Simulation summary

Al5Ni4Ru in C2/m, No. 12, (110) surface plane, 7.7 Å film by HSE12s => near-Fermi-level density of states (DOS, window half-width ≈ 0.2 eV) 0.354 states/eV per atom
InSe, (001) film, about 9 Å thick, with Al for the outermost In by GGA-PBEsol => near-Fermi-level density of states (DOS, window half-width ≈ 0.2 eV) 0.504 states/eV per atom